[PET-OMAD-S (machine-learned potential)] D022 tantalum trialuminide, (110) plane strained biaxially by -3.6%, remaining dimensions unchanged: strain energy Es = 45.45 meV atom⁻¹, average in-plane stress (σxx + σyy)/2 (tensile > 0) = -14.04 GPa
[GW (G0W0@PBE)] MgO (magnesium oxide): computed VBM–CBM gap = 7.26 eV [measured: band gap 7.8 eV (rock-salt, approximate)]